Simulation summary

Q: What does r²SCAN give for CuLaS$_{2}$(100) surface [Pnma] (7.2 Å slab)?
A: The theoretical energy band gap is 2.0 eV.

Task: estimate the HSE06 result for strontium uranate(11$\bar{2}$0) surface [R$\bar{3}$m] (3.9 Å slab).
Answer: electron affinity χ 1.8 eV

Q: What does PBEsol give for a substitutional germanium impurity at the aluminum site (GeAl) in Al$_{2}$Co$_{3}$Mn [P4/mmm] (substitution level 1/8)?
A: The substitution energy is 0.5 eV.

Q: What does r2SCAN+SOC give for a substitutional tin impurity at the bismuth site (SnBi) in BiIn$_{4}$Te$_{2}$ [I4$_{1}$/amd] (substitution level 1/4) (remark: doubtful: it includes the strain energy of another functional's geometry)?
A: The substitution energy is 0.2 eV.

Q: What does r²SCAN give for a neutral vacancy on the sulfur sublattice (VS) (site 1 of 2) in As$_{2}$BiS$_{3}$Y$_{6}$ [P$\bar{1}$] (36-atom host supercell, chemical potentials taken from the elemental phases)?
A: The defect formation enthalpy ΔH$_{f}$ is 4.8 eV.

Task: estimate the PBEsol+SOC result for Al$_{5}$RuTaTi [P4/mmm].
Answer: average volume per atom 15 Å^3/atom

Task: estimate the PET-OMAD-S (machine-learned potential) result for the neutral carbon self-interstitial (C$_\text{i}$) in C$_{3}$Hf$_{6}$N$_{4}$Zr [C2/m] (42-atom host supercell, chemical potentials taken from the elemental phases).
Answer: defect formation enthalpy ΔH$_{f}$ 4.0 eV

Task: estimate the r²SCAN result for BiIn$_{2}$IrO$_{8}$(010) surface [Cmmm] (3.5 Å slab) (remark: not the ground state).
Answer: surface energy per unit area 0.8 J m-2

Q: What does r²SCAN give for the (101) surface of Ru4FeIr4 [I4/mmm] (13.6 Å film) (remark: doubtful)?
A: The workfunction is 4.9 eV.

Task: estimate the HSE06 result for a substitutional arsenic impurity at the selenium site (AsSe) (site 2 of 3) in Pb$_{6}$Se$_{5}$Te [Pmmm] (substitution level 1/20) (remark: doubtful: differences from other cells or methods may come from unequal k-meshes, smearings or other settings).
Answer: substitution energy 1.9 eV

Task: estimate the r2SCAN-L result for a neutral vacancy on the scandium sublattice (VSc) in ordered Sc$_{0.25}$In$_{0.25}$Ga$_{0.5}$N [R$\bar{3}$m] (32-atom host supercell, chemical potentials taken from the elemental phases) (remark: doubtful: it includes the strain energy of another functional's geometry).
Answer: defect formation enthalpy ΔH$_{f}$ 8.3 eV

Q: What does LDA give for Cs$_{3}$S$_{2}$Se$_{2}$Ta [Fmm2]?
A: The formation enthalpy is -1.4 eV/atom.

Task: estimate the r²SCAN result for FePd$_{3}$Ti$_{4}$(110) surface [P4/mmm] (8.0 Å slab).
Answer: surface energy per unit area 2.0 J m-2

Task: estimate the HISS result for AuPd$_{2}$Pt$_{9}$ [P4/mmm].
Answer: near-Fermi-level density of states (DOS, window half-width ≈ 0.4 eV) 0.887 states/eV per atom

Task: estimate the r²SCAN result for GeNNiSr(100) surface [P4/nmm] (3.8 Å slab).
Answer: average nearest-neighbour interatomic distance 2.077 Å, film thickness (nucleus to nucleus) 1.887 Å and shortest nearest-neighbor distance 1.787 Å

Q: What does r²SCAN give for the (311) surface of L12 Fe3Pt [Pm-3m] (6.6 Å film)?
A: The net magnetization is 2.4 μ_B/atom.

Q: What does HSE06 give for the (010) surface of Ca2LaIr [Pnma] (14.4 Å film)?
A: The near-Fermi-level density of states (DOS, window half-width ≈ 0.2 eV) is 0.580 states/eV per atom.

Task: estimate the r²SCAN result for V substituting for Ti in TiCoSi [P-62m] (1 in 9).
Answer: a-axis lattice constant 5.998 Å, c-axis length 3.664 Å, average of the 15 shortest interatomic distances from the doping site 2.786 Å and volumetric strain based on volume per atom -0.433 %

Q: What does HSE06 give for Dy3PdIn5 [P-62m]?
A: The net magnetization is 1.7 μ_B/atom.

Task: estimate the HSEsol result for ordered Hf$_{0.5}$Zr$_{0.5}$Si$_{2}$C$_{3}$ [Cm] (remark: doubtful: it includes the strain energy of another functional's geometry).
Answer: enthalpy of mixing ΔH$_{mix}$ from the Imm2 end members ZrSi$_{2}$C$_{3}$ and HfSi$_{2}$C$_{3}$ 0.474 meV/atom

Q: What does r²SCAN give for a neutral vacancy on the tantalum sublattice (VTa) in C$_{2}$HfTa$_{2}$ [Immm] (calculated in a cell of 35 atoms)?
A: The near-Fermi-level density of states (DOS, window half-width ≈ 0.4 eV) is 0.327 states/eV per atom.

Task: estimate the PBEsol result for a neutral vacancy on the manganese sublattice (VMn) (site 2 of 2) in CoIrMn$_{6}$ [P$\bar{6}$m2] (calculated in a cell of 24 atoms).
Answer: near-Fermi-level density of states (DOS, window half-width ≈ 0.4 eV) 1.212 states/eV per atom

Q: What does r2SCAN+D3(BJ) give for a neutral vacancy on the oxygen sublattice (VO) (next to 1 Zn) in CdO$_{6}$SnZn$_{3}$ [R3m] (calculated in a cell of 33 atoms)?
A: The theoretical max. energy gap near E$_{F}$ is 0.852 eV and the theoretical HOMO-LUMO gap is 0.852 eV.

Q: What does PBEsol give for a substitutional chlorine impurity at the sulfur site (ClS) (next to 1 Sb) in Ba$_{3}$Cu$_{2}$Rb$_{2}$S$_{10}$Sb$_{2}$ [P$\bar{1}$] (substitution level 1/20)?
A: The substitution energy is -0.7 eV.